First-principles data

* Ti₃Sn in Pm3̄m: MS2 electronic density of states near the Fermi level (within about 0.2 eV) 1.262 states/eV per atom, average Fermi velocity 1.867 10⁵ m/s